| formula | space group | system | method | remark | calculated bandgap energy [eV] |
|---|---|---|---|---|---|
| CON2S2 | C2/c | - | HSE06 | - | 1.49 |
| GeSeS | Cc | - | r2SCAN+rVV10 | - | 2.24 |
| Co6B | Cmcm | - | r2SCAN | - | 0.00 |
| Ag2TaSbO6 | R3 | - | r2SCAN+rVV10 | - | 1.47 |
| NdRu2O5 | Pnma | - | HSE06 | 4f levels left out | 1.70 |
| Bi3S5 | C2/m | - | r2SCAN+rVV10 | - | 1.04 |
| Mn4AlSnGe | P4mm | - | r2SCAN | - | 0.00 |
| SrSnN2 | R-3m | - | r2SCAN | - | 1.52 |
| As2TeS2 | P2_1/c | - | r2SCAN+rVV10 | - | 1.55 |
| LiFeS2 | R3m | - | r2SCANh | - | 1.75 |
| NaAlTe2 | I222 | - | HSE06 | - | 2.81 |
| VCu2Bi | P42/mmc | - | r2SCAN+rVV10 | - | 0.00 |
| CsCoFeO4 | Cm | - | HSE06 | - | 2.90 |
| rock-salt HfC | Fm-3m | spin-paired calculation | r2SCAN | - | 0.00 |
| TlPr2MnTe5 | C2/m | - | r2SCAN | 4f levels left out | 0.53 |
| K3FeMo2O9 | Cmcm | - | HSE06 | - | 3.22 |
| Sr2SnC3 | C2/m | - | r2SCAN | - | 0.00 |
| AuSiNS | P2_1/c | - | r2SCAN+rVV10 | - | 1.89 |
| VWCu2 | Ibam | - | r2SCAN | - | 0.00 |
| Y2SnSe4 | Pmm2 | - | HSE06 | - | 1.13 |
| Ga2SiTe | I-42d | - | HSE06 | - | 1.42 |
| InSiPS2 | C222_1 | - | r2SCAN+rVV10 | - | 1.79 |
| Co3ZnGa3 | P63/mmc | - | r2SCAN | - | 0.00 |
| NiPdGe | P-62m | - | r2SCAN | - | 0.00 |